DFT results

RPA@r2SCAN gives PbSnSe<sub>2</sub> in No. 123 a ΔH<sub>f</sub> of -0.52 eV per atom. MS1 gives Zr<sub>2</sub>CSn MAX phase (remark: doubtful: it includes the strain energy of another functional's geometry) a ΔH<sub>f</sub> of -0.87 eV per atom. PBEsol gives BeCd<sub>2</sub>HgTe<sub>4</sub> in No. 121 a ΔH<sub>f</sub> of -0.30 eV per atom. r2SCAN predicts that Zn<sub>6</sub>SnO<sub>8</sub> in No. 225 has a ΔH<sub>f</sub> of -1.54 eV per atom. PET-MAD-S 1.6+D3(BJ) (machine-learned potential) gives LiCd<sub>2</sub>InTeSe<sub>3</sub> in No. 8 a ΔH<sub>f</sub> of -0.83 eV per atom. LDA predicts that K2TiWN4 in I-4 (remark: doubtful: it includes the strain energy of another functional's geometry) has a ΔH<sub>f</sub> of -1.05 eV per atom. vdW-DF-cx predicts that Rh6AsP3 in Fmm2 (remark: doubtful: it includes the strain energy of another functional's geometry) has a ΔH<sub>f</sub> of -0.58 eV per atom. r2SCAN gives CdIn2SnN4 in I-42m a ΔH<sub>f</sub> of 0.02 eV per atom.